Relaxed structures from a DFT study of a Si dangling bond (backed by two Si and one Ge, a centre of the Pb family) near the interface of SiO2 on Si0.5Ge0.5(001) strained to Si

They can include metastable forms and reference structures, such as a clean host or a free molecule. Learned potentials proposed many of the starting structures, and made any amorphous part.

A reaction's end (FGe44H7O70Si89), relaxed in HSE06:
211
Lattice="10.8886 0 0 0 10.8886 0 0.5626 0.159 30.5215" pbc="T T T"
O 2.874 8.152 0.152
O 8.377 2.67 0.27
Si 4.417 4.152 0.632
Si 1.705 7.076 0.597
Si 3.942 9.313 0.64
Si 1.33 1.225 0.713
Si 9.152 9.105 0.748
Si 7.287 1.541 0.772
Si 7.516 7.346 0.77
Si 9.45 3.778 0.853
Si 2.816 5.394 1.873
Ge 5.631 8.221 1.948
Si 8.316 5.492 2.007
Ge 0.145 8.225 1.967
Si 2.809 10.862 2.015
Ge 5.723 2.795 2.057
Si 8.282 10.816 2.119
Ge 0.113 2.62 2.178
Ge 4.21 6.762 3.311
Ge 4.214 1.385 3.361
Si 1.541 4.079 3.39
Ge 9.715 6.791 3.433
Si 1.49 9.544 3.439
Si 7.022 4.159 3.478
Si 6.882 9.55 3.485
Ge 9.62 1.26 3.561
Si 2.877 8.169 4.742
Si 2.887 2.764 4.789
Ge 0.175 5.389 4.846
Ge 5.555 5.431 4.834
Si 8.305 8.191 4.793
Si 8.32 2.762 4.852
Ge 0.142 10.803 4.931
Ge 5.529 10.894 4.868
Ge 1.543 1.383 6.221
Ge 6.96 1.393 6.243
Si 4.189 4.083 6.236
Ge 1.569 6.811 6.211
Ge 6.971 6.824 6.221
Si 4.149 9.507 6.214
Si 9.66 4.065 6.251
Si 9.604 9.483 6.273
Ge 5.58 2.772 7.649
Si 2.865 5.42 7.639
Si 8.295 5.403 7.61
Ge 0.145 8.165 7.632
Ge 5.569 8.212 7.628
Si 2.83 10.848 7.617
Si 8.283 10.864 7.639
Ge 0.15 2.742 7.66
Ge 4.172 1.352 8.997
Si 1.538 4.082 9.044
Ge 9.642 6.763 9.018
Si 1.498 9.53 9.038
Si 6.94 9.55 9.044
Ge 9.621 1.351 9.062
Si 6.977 4.097 9.052
Ge 4.194 6.81 9.056
Si 2.874 2.736 10.421
Ge 11.025 5.386 10.443
Si 2.843 8.218 10.44
Si 8.291 8.167 10.373
Ge 5.541 10.894 10.435
Si 8.289 2.757 10.466
Ge 5.592 5.416 10.464
Ge 11.008 10.84 10.469
Ge 1.553 1.355 11.836
Si 4.199 4.057 11.84
Ge 1.523 6.796 11.832
Si 9.569 9.48 11.804
Si 4.156 9.58 11.846
Ge 6.89 1.408 11.869
Si 9.65 4.071 11.868
Ge 6.998 6.822 11.851
Ge 11.055 2.723 13.238
Si 2.894 5.408 13.212
Ge 10.94 8.133 13.2
Ge 5.579 8.257 13.181
Si 8.179 10.791 13.158
Si 8.328 5.42 13.264
Si 2.855 10.895 13.314
Ge 5.522 2.789 13.367
Ge 9.589 1.229 14.456
Si 1.452 9.456 14.548
Si 1.567 4.096 14.613
Ge 4.276 6.82 14.572
Si 6.996 4.149 14.703
Ge 9.614 6.794 14.739
Si 6.867 9.555 14.686
Ge 4.134 1.397 14.843
Si 10.921 10.734 15.846
Si 8.33 2.631 15.89
Si 2.788 8.106 15.896
Ge 11.093 5.384 16.055
Ge 5.826 5.721 16.098
Si 8.241 8.248 16.067
Si 2.984 3.043 16.191
Ge 5.553 10.882 16.232
O 1.01 0.964 16.532
Si 9.978 3.635 17.182
Si 4.244 4.623 17.347
Si 9.425 9.758 17.347
Si 7.302 1.176 17.403
Si 1.81 6.559 17.355
Si 3.947 9.469 17.352
Si 0.702 2.057 17.682
O 2.179 2.762 17.662
Ge 6.955 7.183 17.782
O 3.064 5.646 17.88
O 8.4 10.934 17.88
F 2.773 10.277 18.129
H 9.507 4.058 18.509
O 5.059 4.061 18.635
H 3.411 2.03 18.691
O 6.922 2.093 18.684
O 1.096 7.211 18.66
O 9.981 8.956 18.665
Si 5.329 8.518 18.936
O 11.189 1.266 19.03
O 4.161 1.523 19.029
H 3.76 0.731 19.385
Si 6.32 3.405 19.4
Si 10.643 7.677 19.417
O 7.529 4.5 19.513
O 9.605 6.422 19.474
Si 8.027 6.037 19.689
O 5.822 9.852 19.778
O 4.799 7.471 20.085
Si 10.939 1.246 20.622
O 5.854 3.034 20.885
O 11.087 8.155 20.894
O 9.36 1.17 21.012
O 0.693 2.6 21.183
O 0.745 10.784 21.204
O 7.79 6.381 21.273
Si 5.66 10.346 21.321
O 4.672 0.704 21.544
O 3.271 2.924 21.578
Si 4.608 7.597 21.693
Si 4.736 2.305 21.783
O 7.105 10.804 21.826
O 1.612 4.943 21.928
Si 10.998 9.444 21.862
O 3.075 7.229 22.027
Si 8.638 0.231 22.127
Si 1.796 3.326 22.101
O 5.012 9.103 22.135
O 9.43 9.714 22.16
O 5.553 6.581 22.506
Si 7.078 6.103 22.707
Si 2.342 6.049 22.852
O 7.095 4.545 23.161
O 0.863 9.153 23.25
O 5.251 2.578 23.297
O 8.736 0.956 23.556
O 1.499 2.814 23.6
O 3.473 5.223 23.654
O 1.341 6.685 23.94
O 7.746 6.978 23.893
Si 6.265 3.523 24.119
H 1.975 3.2 24.34
Si 0.703 8.079 24.442
O 10.051 7.804 24.759
Si 8.118 1.213 25.015
O 7.243 2.57 24.978
O 5.406 4.411 25.168
Si 3.961 5.117 25.175
Si 8.63 7.246 25.219
O 7.216 10.814 25.453
O 4.061 6.578 25.838
O 1.411 8.639 25.76
O 2.815 4.187 25.853
O 9.364 1.444 26.017
O 8.796 5.845 26.028
O 7.989 8.38 26.19
O 5.47 8.827 26.219
Si 6.908 9.56 26.438
H 2.848 10.626 26.377
O 0.805 2.678 26.671
Si 4.568 7.667 26.921
Si 2.17 9.449 26.931
Si 10.196 2.237 27.141
Si 2.076 3.555 27.138
O 9.408 3.621 27.479
Si 9.015 5.198 27.494
O 3.278 8.417 27.552
O 3.153 2.613 27.88
O 5.324 4.156 27.929
O 6.928 10.171 27.944
O 5.429 6.837 28.024
O 1.101 9.945 28.043
O 1.648 4.765 28.105
O 10.219 6.034 28.215
O 5.415 1.46 28.272
O 7.634 5.363 28.313
O 10.378 1.186 28.367
Si 4.608 2.83 28.539
Si 6.053 5.454 28.594
Si 6.181 0.235 29.015
Si 0.611 5.528 29.073
Si 11.044 10.764 29.066
O 9.936 9.756 29.697
O 1.438 6.713 29.795
O 5.116 10.226 29.843
H 7.781 7.263 29.864
O 7.266 0.917 29.989
O 4.458 3.144 30.12
O 10.929 4.476 30.144
O 5.791 5.386 30.199
H 2.5 2.289 30.265
O 0.99 0.334 30.365

A reaction's end (FGe44H7O70Si89), relaxed in HSE06:
211
Lattice="10.8886 0 0 0 10.8886 0 0.5626 0.159 30.5215" pbc="T T T"
O 2.876 8.145 0.155
O 8.378 2.664 0.273
Si 4.41 4.146 0.634
Si 1.706 7.071 0.599
Si 3.943 9.307 0.641
Si 1.327 1.216 0.711
Si 7.287 1.534 0.771
Si 7.517 7.339 0.775
Si 9.152 9.098 0.752
Si 9.45 3.772 0.857
Si 2.816 5.39 1.877
Ge 5.633 8.217 1.949
Si 8.318 5.486 2.011
Ge 0.147 8.22 1.969
Si 2.81 10.856 2.015
Ge 5.722 2.789 2.054
Si 8.286 10.811 2.12
Ge 0.118 2.617 2.177
Ge 4.215 6.757 3.313
Ge 4.217 1.378 3.36
Si 1.545 4.074 3.393
Ge 9.719 6.784 3.434
Si 1.494 9.537 3.441
Si 7.023 4.15 3.478
Si 6.888 9.545 3.485
Ge 9.627 1.255 3.561
Si 2.884 8.165 4.745
Si 2.893 2.759 4.789
Ge 0.181 5.385 4.847
Ge 5.561 5.426 4.835
Si 8.312 8.187 4.793
Si 8.327 2.757 4.852
Ge 0.149 10.799 4.933
Ge 5.536 10.89 4.867
Ge 1.554 1.377 6.223
Ge 6.968 1.386 6.242
Si 4.196 4.077 6.236
Ge 1.576 6.806 6.212
Ge 6.981 6.818 6.221
Si 4.16 9.503 6.214
Si 9.668 4.061 6.251
Si 9.612 9.478 6.272
Ge 5.59 2.767 7.649
Si 2.874 5.415 7.64
Si 8.308 5.401 7.611
Ge 0.154 8.162 7.632
Ge 5.582 8.209 7.628
Si 2.847 10.846 7.618
Si 8.292 10.86 7.639
Ge 0.161 2.739 7.659
Ge 4.187 1.35 9.006
Si 1.549 4.078 9.047
Si 6.99 4.09 9.047
Ge 9.653 6.762 9.021
Si 1.516 9.524 9.032
Si 6.952 9.545 9.047
Ge 9.634 1.347 9.058
Ge 4.207 6.805 9.053
Si 2.888 2.738 10.427
Ge 11.037 5.385 10.446
Si 2.856 8.211 10.438
Si 8.304 8.167 10.38
Ge 5.559 10.889 10.443
Si 8.303 2.753 10.462
Ge 5.609 5.412 10.457
Ge 11.031 10.84 10.458
Ge 1.565 1.353 11.838
Si 4.22 4.061 11.841
Ge 1.543 6.788 11.835
Si 9.604 9.481 11.794
Si 4.166 9.572 11.844
Ge 6.917 1.403 11.874
Si 9.658 4.069 11.865
Ge 7.009 6.813 11.85
Ge 11.071 2.734 13.235
Si 2.918 5.41 13.22
Ge 10.961 8.13 13.199
Ge 5.585 8.244 13.177
Si 8.238 10.8 13.156
Si 8.337 5.415 13.268
Si 2.867 10.889 13.312
Ge 5.545 2.79 13.362
Ge 9.617 1.259 14.485
Si 1.592 4.086 14.613
Ge 4.278 6.832 14.595
Si 1.465 9.454 14.554
Si 6.922 9.535 14.637
Si 7.001 4.153 14.714
Ge 9.634 6.789 14.733
Ge 4.161 1.389 14.827
Si 8.341 2.652 15.919
Si 2.81 8.138 15.936
Si 10.915 10.716 15.855
Ge 11.132 5.399 16.043
Ge 5.815 5.709 16.113
Si 8.24 8.219 16.057
Si 2.995 3.015 16.196
Ge 5.63 10.863 16.152
O 1.045 0.839 16.675
Si 10.02 3.651 17.168
Si 4.223 4.599 17.345
Si 4.029 9.533 17.329
Si 9.407 9.735 17.332
Si 7.307 1.163 17.397
Si 1.823 6.573 17.379
H 2.287 0.093 17.579
Si 0.724 2.069 17.712
O 2.22 2.707 17.662
Ge 6.945 7.174 17.774
O 3.063 5.634 17.891
O 8.409 10.93 17.876
O 2.989 10.571 18.116
H 9.597 4.053 18.519
O 5.009 3.96 18.614
O 9.986 8.94 18.639
O 6.808 2.016 18.69
O 1.087 7.193 18.684
Si 5.351 8.534 18.94
O 11.147 1.335 19.068
Si 6.31 3.393 19.379
O 7.53 4.469 19.428
Si 10.628 7.67 19.425
O 9.59 6.413 19.467
H 2.777 10.04 19.547
Si 8.014 6.014 19.664
O 5.905 9.86 19.747
O 4.887 7.468 20.094
F 2.883 9.499 20.328
Si 10.875 1.321 20.658
O 5.824 3.08 20.867
O 11.024 8.18 20.899
O 9.291 1.26 21.023
O 0.642 2.671 21.211
O 7.759 6.31 21.249
O 0.644 10.85 21.238
O 4.624 0.778 21.343
Si 5.626 10.408 21.256
O 3.246 2.972 21.539
Si 4.626 7.661 21.689
Si 4.702 2.337 21.755
Si 10.917 9.483 21.849
O 7.026 10.944 21.832
O 1.607 5 21.926
O 3.102 7.263 22.025
Si 8.576 0.284 22.115
Si 1.781 3.382 22.096
O 5.04 9.169 22.118
O 9.332 9.745 22.089
O 5.564 6.656 22.537
Si 7.062 6.098 22.702
Si 2.355 6.098 22.845
O 7.032 4.539 23.159
O 5.217 2.548 23.275
O 0.757 9.199 23.251
O 8.738 0.947 23.571
O 1.515 2.861 23.597
O 3.467 5.245 23.65
O 1.361 6.746 23.932
O 7.794 6.947 23.871
Si 6.222 3.501 24.112
H 1.984 3.256 24.336
Si 0.689 8.119 24.442
O 10.063 7.792 24.821
Si 8.099 1.204 25.019
O 7.207 2.55 24.964
O 5.36 4.368 25.172
Si 3.937 5.114 25.174
Si 8.63 7.228 25.224
O 7.202 10.803 25.455
O 1.428 8.709 25.732
O 2.774 4.196 25.841
O 4.058 6.565 25.852
O 9.334 1.45 26.032
O 8.779 5.827 26.038
O 7.958 8.358 26.179
O 5.447 8.827 26.229
Si 6.891 9.549 26.437
H 2.882 10.651 26.437
O 0.788 2.67 26.683
Si 4.553 7.661 26.931
Si 2.176 9.468 26.94
Si 2.06 3.552 27.135
Si 10.178 2.233 27.153
O 9.395 3.616 27.502
Si 9.005 5.194 27.507
O 3.256 8.403 27.557
O 3.153 2.617 27.865
O 5.325 4.156 27.934
O 6.921 10.164 27.943
O 5.419 6.839 28.037
O 1.094 9.946 28.049
O 1.641 4.759 28.11
O 10.213 6.032 28.221
O 5.411 1.459 28.277
O 7.629 5.368 28.331
O 10.361 1.178 28.376
Si 4.603 2.83 28.536
Si 6.047 5.456 28.603
Si 6.178 0.231 29.013
Si 0.607 5.525 29.076
Si 11.033 10.758 29.072
O 9.929 9.742 29.699
O 1.436 6.708 29.799
O 5.114 10.223 29.844
H 7.784 7.257 29.869
O 7.266 0.91 29.988
O 4.444 3.145 30.117
O 10.927 4.474 30.149
O 5.783 5.385 30.208
H 2.496 2.268 30.251
O 0.972 0.326 30.377

A reaction's end (FGe44H5O69Si89), relaxed in HSE06:
208
Lattice="10.8886 0 0 0 10.8886 0 0.5626 0.159 30.5215" pbc="T T T"
O 2.874 8.147 0.155
O 8.377 2.664 0.274
Si 4.407 4.15 0.633
Si 1.704 7.073 0.601
Si 3.942 9.308 0.643
Si 1.327 1.217 0.712
Si 7.285 1.535 0.773
Si 7.515 7.341 0.779
Si 9.15 9.1 0.755
Si 9.448 3.775 0.857
Si 2.814 5.393 1.881
Si 8.316 5.487 2.015
Ge 0.145 8.221 1.972
Ge 5.63 8.219 1.954
Si 2.808 10.857 2.018
Ge 5.718 2.791 2.054
Si 8.282 10.813 2.123
Ge 0.116 2.619 2.178
Ge 4.211 6.76 3.319
Ge 4.215 1.38 3.364
Si 1.542 4.075 3.397
Ge 9.717 6.786 3.439
Si 1.492 9.539 3.445
Si 7.019 4.152 3.481
Si 6.885 9.547 3.491
Ge 9.623 1.258 3.564
Si 2.89 2.76 4.794
Ge 5.558 5.427 4.84
Si 2.88 8.168 4.752
Si 8.309 8.188 4.799
Si 8.323 2.759 4.857
Ge 0.178 5.387 4.854
Ge 0.145 10.801 4.936
Ge 5.533 10.893 4.873
Ge 1.55 1.378 6.228
Ge 6.965 1.389 6.25
Si 4.193 4.079 6.242
Ge 1.573 6.808 6.22
Ge 6.977 6.82 6.227
Si 4.156 9.506 6.222
Si 9.665 4.062 6.258
Si 9.609 9.48 6.278
Si 2.871 5.416 7.647
Si 8.303 5.402 7.619
Ge 0.15 8.164 7.641
Ge 5.578 8.21 7.635
Si 2.84 10.848 7.627
Si 8.289 10.861 7.646
Ge 0.159 2.74 7.667
Ge 5.586 2.769 7.657
Ge 4.179 1.356 9.014
Ge 9.649 6.763 9.031
Si 1.511 9.525 9.044
Ge 9.632 1.347 9.067
Si 1.547 4.079 9.056
Si 6.986 4.093 9.057
Ge 4.204 6.806 9.062
Si 6.949 9.546 9.054
Si 2.886 2.744 10.444
Si 2.852 8.21 10.449
Si 8.299 8.169 10.391
Ge 5.55 10.891 10.444
Si 8.302 2.755 10.47
Ge 5.604 5.414 10.47
Ge 11.034 5.383 10.454
Ge 11.025 10.841 10.472
Ge 1.539 6.784 11.846
Si 9.594 9.481 11.81
Ge 1.561 1.356 11.85
Ge 6.906 1.405 11.872
Si 4.219 4.07 11.864
Si 9.659 4.067 11.878
Ge 7.007 6.815 11.864
Si 4.164 9.574 11.852
Si 2.91 5.413 13.248
Ge 10.957 8.125 13.208
Ge 5.581 8.246 13.19
Si 8.212 10.801 13.16
Ge 11.065 2.727 13.255
Si 8.34 5.416 13.279
Si 2.865 10.888 13.32
Ge 5.552 2.792 13.374
Ge 9.594 1.246 14.485
Si 1.59 4.075 14.638
Ge 4.271 6.85 14.619
Si 1.458 9.454 14.557
Si 7.016 4.149 14.731
Ge 9.637 6.784 14.75
Si 6.91 9.538 14.66
Ge 4.162 1.392 14.829
Si 8.371 2.66 15.945
Si 10.926 10.733 15.85
Si 2.797 8.165 15.962
Ge 11.127 5.386 16.068
Ge 5.818 5.708 16.113
Si 8.26 8.239 16.068
Si 3.005 2.997 16.213
Ge 5.617 10.879 16.176
O 1.043 0.926 16.547
Si 10.067 3.62 17.223
Si 4.228 4.597 17.346
Si 7.319 1.17 17.405
Si 1.826 6.572 17.381
Si 4.006 9.563 17.366
Si 9.435 9.754 17.352
Si 0.787 2.018 17.712
O 2.273 2.678 17.696
Ge 6.957 7.171 17.766
O 3.069 5.636 17.892
O 8.412 10.931 17.893
F 3.015 10.563 18.153
O 5.021 3.973 18.622
H 9.617 4.04 18.559
O 6.816 2.019 18.703
O 1.103 7.197 18.695
O 9.992 8.946 18.665
Si 5.362 8.531 18.915
O 11.191 1.235 19.038
Si 6.324 3.403 19.377
O 7.545 4.477 19.426
Si 10.641 7.67 19.431
O 9.6 6.417 19.479
Si 8.022 6.022 19.661
O 5.935 9.841 19.74
O 4.802 7.507 20.072
Si 10.931 1.254 20.626
O 5.849 3.1 20.873
O 11.062 8.158 20.911
O 9.347 1.198 21.009
O 0.685 2.619 21.165
O 7.751 6.323 21.245
Si 5.651 10.408 21.235
O 0.712 10.794 21.236
O 4.66 0.786 21.301
O 3.269 2.971 21.527
Si 4.725 2.341 21.74
Si 4.596 7.668 21.674
O 7.056 10.894 21.837
O 1.609 4.974 21.913
Si 10.949 9.453 21.868
O 3.071 7.266 22.012
Si 8.608 0.258 22.114
Si 1.792 3.355 22.069
O 4.952 9.202 22.068
O 9.369 9.72 22.12
O 5.557 6.693 22.518
Si 7.05 6.113 22.696
Si 2.345 6.08 22.834
O 7.006 4.555 23.152
O 5.231 2.529 23.267
O 0.794 9.172 23.268
O 8.745 0.949 23.559
O 1.519 2.832 23.568
O 3.479 5.252 23.633
O 1.349 6.709 23.929
O 7.773 6.954 23.873
Si 6.22 3.498 24.105
H 1.964 3.24 24.315
Si 0.691 8.085 24.452
O 10.055 7.777 24.801
O 7.221 2.558 24.95
Si 8.106 1.207 25.008
O 5.347 4.35 25.169
Si 3.933 5.114 25.164
Si 8.62 7.227 25.223
O 7.205 10.808 25.445
O 2.758 4.208 25.826
O 4.066 6.565 25.842
O 1.417 8.653 25.757
O 9.339 1.449 26.022
O 8.767 5.827 26.037
O 7.965 8.367 26.176
O 5.452 8.827 26.219
Si 6.893 9.556 26.432
H 2.86 10.625 26.406
O 0.789 2.672 26.675
Si 4.562 7.66 26.924
Si 2.171 9.447 26.942
Si 10.181 2.231 27.148
Si 2.06 3.557 27.127
O 9.396 3.614 27.494
Si 9.007 5.193 27.506
O 3.268 8.4 27.558
O 3.159 2.624 27.847
O 5.333 4.157 27.931
O 6.919 10.171 27.936
O 5.432 6.838 28.026
O 1.643 4.758 28.11
O 1.096 9.937 28.051
O 10.219 6.031 28.21
O 5.408 1.46 28.279
O 7.636 5.365 28.338
O 10.366 1.173 28.367
Si 4.604 2.835 28.532
Si 6.053 5.456 28.603
Si 6.177 0.233 29.014
Si 0.608 5.526 29.075
Si 11.035 10.755 29.072
O 9.929 9.744 29.701
O 1.436 6.708 29.798
O 5.116 10.221 29.844
H 7.781 7.26 29.873
O 7.266 0.911 29.987
O 4.438 3.153 30.112
O 10.92 4.477 30.145
O 5.78 5.389 30.206
H 2.497 2.268 30.252
O 0.975 0.328 30.373
